Simulation summary

According to harmonic transition-state theory on r2SCAN+rVV10//rev-vdW-DF2, the IrO(chd)* to Ir(chd)* + O* conversion on the (211) surface of iridium (chd: 1,3-cyclohexadiene) (remark: the same calculation in rev-vdW-DF2 missed its lab check on barriers; an adsorbate's ring lies on the surface, and has nearly left its metal; the saddle has no imaginary mode on a rigid slab) has a 200 °C forward rate constant, log10(k/s⁻¹) of 8.9, a 300 °C forward rate constant, log10(k/s⁻¹) of 9.5 and a 400 °C forward rate constant, log10(k/s⁻¹) of 10.0.

According to harmonic transition-state theory on RPBE//rev-vdW-DF2, the reaction Ru(cymene)(tmm)* → Ru(CH2C(CH)CH2)(cymene)* + H* on Ru(0001) precovered with 1.9 tmm per nm² (1.59 nm² cell, cymene: p-cymene, tmm: trimethylenemethane) (remark: the barrier may be too low, as DFT didn't follow the whole path; may be too fast, as any rise to the separated fragments isn't counted; the reactant is unbound in this method, so this means little) has a 200 °C forward rate constant, log10(k/s⁻¹) of -4.6, a 300 °C forward rate constant, log10(k/s⁻¹) of -1.8 and a 400 °C forward rate constant, log10(k/s⁻¹) of 0.3.

According to harmonic transition-state theory on RPBE//rev-vdW-DF2, the reaction Rh(hfac)* + O* → Rh(CF3C(O)CC(CF3)O)* + OH* on Rh(100) (hfac: hexafluoroacetylacetonate) (remark: a bond is so stretched that an adsorbate may be little more than its pieces; the barrier may be too low, as DFT didn't follow the whole path) has a log10 of the forward rate constant in s⁻¹ at 200 °C, per site at unit coverages of -0.3, a log10 of the forward rate constant in s⁻¹ at 300 °C, per site at unit coverages of 1.9 and a log10 of the forward rate constant in s⁻¹ at 400 °C, per site at unit coverages of 3.5.

According to harmonic transition-state theory on rev-vdW-DF2, HCHO* dissociation to CH2* + O* on O/Mo(110) with an initial coverage of 10.7 O atoms/nm² (slab cell with a surface area of 1.12 nm²) (remark: this method missed its lab check on clean surfaces' barriers; the layer has a lower arrangement that the search missed) has a 200 °C forward rate constant, log10(k/s⁻¹) of 4.3, a 300 °C forward rate constant, log10(k/s⁻¹) of 5.9 and a 400 °C forward rate constant, log10(k/s⁻¹) of 7.0.